crystal	space group	method	result	experiment
chalcopyrite CuAlS$_2$	I-42d, tetragonal	Boltzmann equation in r2SCAN	wave-like tunneling fraction of the lattice thermal conductivity at 300 K from the Boltzmann transport equation with r2SCAN 1.83 %; anisotropy factor κ$_{lat}$(max)/κ$_{lat}$(min) at T = 300 K from the BTE with the r2SCAN meta-GGA 1.03; lowest directional κ$_L$ at 300 K (r2SCAN, phonon BTE) 6.85 W/m-K; average phonon linewidth-to-frequency ratio at 300 K from the Boltzmann transport equation with r2SCAN 2.39 %; average lattice thermal conductivity at 300 K (r2SCAN) 6.96 W/m-K	-
BiSb$_2$Te$_3$	P-3m1, trigonal	Boltzmann equation in r2SCAN+rVV10	wave-like tunneling fraction of the lattice thermal conductivity at 300 K from the Boltzmann transport equation with r2SCAN 10.13 %; average phonon linewidth-to-frequency ratio at 300 K from the Boltzmann transport equation with r2SCAN 2.25 %	-
double perovskite Ba$_2$ScTaO$_6$	Fm-3m, cubic	Boltzmann equation in r2SCAN	wave-like tunneling fraction of the lattice thermal conductivity at 300 K from the Boltzmann transport equation with r2SCAN 4.90 %; anisotropy factor κ$_{lat}$(max)/κ$_{lat}$(min) at T = 300 K from the BTE with the r2SCAN meta-GGA 1.00; lowest directional κ$_L$ at 300 K (r2SCAN, phonon BTE) 7.53 W/m-K; mean relative phonon linewidth at 300 K (r2SCAN) 1.8 %; direction-averaged lattice contribution to the thermal conductivity at 300 K from Boltzmann transport theory at the r2SCAN level 7.53 W/m-K	-
ScGe$_3$Te$_6$	P2$_1$/m, monoclinic	Boltzmann equation in r2SCAN+rVV10	wave-like tunneling fraction of the lattice thermal conductivity at 300 K from the Boltzmann transport equation with r2SCAN 13.00 %; average phonon linewidth-to-frequency ratio at 300 K from the Boltzmann transport equation with r2SCAN 2.80 %	-
Bi$_2$Ge$_3$O$_9$	P6$_3$/m, hexagonal	Boltzmann equation in r2SCAN	wave-like tunneling fraction of the lattice thermal conductivity at 300 K from the Boltzmann transport equation with r2SCAN 34.98 %; ratio of the largest to the smallest principal lattice thermal conductivity at 300 K calculated with r2SCAN 1.06; smallest principal value of the lattice thermal conductivity tensor at 300 K calculated with the r²SCAN functional 0.94 W/m-K; mean relative phonon linewidth at 300 K (r2SCAN) 6.6 %; direction-averaged lattice contribution to the thermal conductivity at 300 K from Boltzmann transport theory at the r2SCAN level 0.97 W/m-K	-
Lu2SiO5	P21/c	Boltzmann equation in r2SCAN	wave-like tunneling fraction of the lattice thermal conductivity at 300 K from the Boltzmann transport equation with r2SCAN 10.42 %; anisotropy factor κ$_{lat}$(max)/κ$_{lat}$(min) at T = 300 K from the BTE with the r2SCAN meta-GGA 1.73; lowest directional κ$_L$ at 300 K (r2SCAN, phonon BTE) 2.72 W/m-K; average phonon linewidth-to-frequency ratio at 300 K from the Boltzmann transport equation with r2SCAN 1.97 %; average lattice thermal conductivity at 300 K (r2SCAN) 3.78 W/m-K	Lu2SiO5 (monoclinic C, C2/c): thermal conductivity 5.3 W/(m K) (single crystal)
MgIn2N2	R-3m	Boltzmann equation in r2SCAN	wave-like tunneling fraction of the lattice thermal conductivity at 300 K from the Boltzmann transport equation with r2SCAN 1.70 %; anisotropy factor κ$_{lat}$(max)/κ$_{lat}$(min) at T = 300 K from the BTE with the r2SCAN meta-GGA 1.07; lowest directional κ$_L$ at 300 K (r2SCAN, phonon BTE) 9.24 W/m-K; average phonon linewidth-to-frequency ratio at 300 K from the Boltzmann transport equation with r2SCAN 2.78 %; average lattice thermal conductivity at 300 K (r2SCAN) 9.66 W/m-K	-
Zn3MnS4	P3m1	Boltzmann equation in r2SCAN+rVV10	wave-like tunneling fraction of the lattice thermal conductivity at 300 K from the Boltzmann transport equation with r2SCAN 0.63 %; average phonon linewidth-to-frequency ratio at 300 K from the Boltzmann transport equation with r2SCAN 1.56 %	-
CdSbAs	C2, monoclinic	Boltzmann equation in r2SCAN+rVV10	wave-like tunneling fraction of the lattice thermal conductivity at 300 K from the Boltzmann transport equation with r2SCAN 4.00 %; anisotropy factor κ$_{lat}$(max)/κ$_{lat}$(min) at T = 300 K from the BTE with the r2SCAN meta-GGA 1.91; lowest directional κ$_L$ at 300 K (r2SCAN, phonon BTE) 1.70 W/m-K; average phonon linewidth-to-frequency ratio at 300 K from the Boltzmann transport equation with r2SCAN 2.60 %; average κ$_{lat}$ (r2SCAN+vdW, 300 K) 2.22 W/m-K	-
Mg$_2$VN$_3$	Cmc2$_1$, orthorhombic	Boltzmann equation in r2SCAN	wave-like tunneling fraction of the lattice thermal conductivity at 300 K from the Boltzmann transport equation with r2SCAN 0.99 %; anisotropy factor κ$_{lat}$(max)/κ$_{lat}$(min) at T = 300 K from the BTE with the r2SCAN meta-GGA 1.24; smallest principal value of the lattice thermal conductivity tensor at 300 K calculated with the r²SCAN functional 30.3 W/m-K; average phonon linewidth-to-frequency ratio at 300 K from the Boltzmann transport equation with r2SCAN 0.78 %; direction-averaged lattice contribution to the thermal conductivity at 300 K from Boltzmann transport theory at the r2SCAN level 34.82 W/m-K	-
NaAlPH	P6$_3$mc, hexagonal	Boltzmann equation in r2SCAN+rVV10	wave-like tunneling fraction of the lattice thermal conductivity at 300 K from the Boltzmann transport equation with r2SCAN 2.28 %; maximum-to-minimum directional phonon thermal conductivity ratio at 300 K from vdW-corrected r²SCAN 2.18; vdW-corrected r2SCAN phonon thermal conductivity κ$_{ph}$ in the direction of poorest heat conduction at 300 K 3.06 W/m-K; mean fractional phonon linewidth ⟨Γ/ω⟩ at T = 300 K from vdW-corrected r²SCAN 1.6 %; direction-averaged lattice contribution to the thermal conductivity at 300 K from Boltzmann transport theory at the r2SCAN level 5.46 W/m-K	-
Cu$_2$HgGeTe$_2$Se$_2$	C2, monoclinic	Boltzmann equation in r2SCAN+rVV10	wave-like tunneling fraction of the lattice thermal conductivity at 300 K from the Boltzmann transport equation with r2SCAN 4.78 %; average phonon linewidth-to-frequency ratio at 300 K from the Boltzmann transport equation with r2SCAN 3.03 %	-